Calculated properties

With PBEsol+D3(BJ), we obtain for MgZnSb2O7 in C2 (remark: doubtful: it includes the strain energy of another functional's geometry) a mixing enthalpy with respect to C2/m Mg2Sb2O7 and C2/m Zn2Sb2O7 of 1.343 meV atom⁻¹.